With r²SCAN+U+rVV10, we obtain for ZrMoO₄ [I4₁/amd, No. 141] a shear modulus of 142 GPa and a Young's modulus of 364 GPa.
With r2SCAN, we obtain for the (1 1 1̄) Ce₂Cu₂Zn surface [C2/m, No. 12] a surface energy γ of 1.03 J m⁻².